Crystal, Space group, Method, Change of ¹¹³Cd's shielding with volume [ppm per %], Largest ¹¹³Cd shielding span [ppm]
K4CdO3 (potassium cadmium oxide), No. 9, r2SCAN-L, 9.12, 717